baddeleyite-type hafnium dioxide, defect pair of an O-site vacancy and W incorporated on the Hf sublattice (V_O–W_Hf), +1 charge state, spin-1/2, at the O site with 4 Hf neighbors at an average distance of 2.20 Å, near-C1 symmetry | HSE06 | sum of Hf atomic spin populations: -0.04 electrons | sum of O atomic spin populations: 0.18 electrons | sum of W atomic spin populations: 0.85 electrons